DFT results

Si0.5Ge0.5(100)-(2×1), with one H on each dimer atom, reaction Si-H* + MoO2Cl2 → Si-Cl* + MoHO2Cl, 1.22 nm² cell by r²SCAN+rVV10 (remark: one random arrangement of the alloy) => d_Si-Cl (new bond, product state) 2.08 Å